First-principles data

Bi5SbSe3Te3 in P3m1 by r2SCAN+rVV10 → incompressibility 34 GPa
InB₃N₄ in P3m1, No. 156 by SevenNet-l3i5 (machine-learned potential) → incompressibility 231 GPa
SiGe₇ in P4̄3m, No. 215 by PET-OMAD-S (machine-learned potential) → incompressibility 67 GPa
TlI in Fm-3m by LDA → incompressibility 23 GPa [observed: TlI (Cmcm): bulk modulus = 17.1 GPa]
Ba3ZrPb2O9 in P4/mmm by MACE-MPA-0 (machine-learned potential) → incompressibility 113 GPa
Co₂Cu₂Ag in R3m, No. 160 by PET-OMat-S (machine-learned potential) → incompressibility 142 GPa
TaAlB4 in Pmmm by PBE → incompressibility 244 GPa
wurtzite aluminum arsenide in P6₃mc, No. 186 by PBE → incompressibility 67 GPa [observed: AlAs (zincblende, F-43m): bulk modulus = 77 GPa]